First-principles data

Cr$_2$Ti$_3$V(PO$_4$)$_6$ (space group P1)
functional: HSE06
maximum absolute local magnetic moment on Cr (atomic-sphere integration): 3.27 μ_B
maximum absolute local magnetic moment on V (atomic-sphere integration): 1.52 μ_B
maximum absolute local magnetic moment on Ti (atomic-sphere integration): 0.68 μ_B